Calculated properties

CoNi$_{3}$Cu$_{2}$ (P$\bar{3}$m1) by PBEsol -> transverse elastic wave velocity in the polycrystal 3.092 km s⁻¹, Debye temperature from elastic wave velocities 467.4 K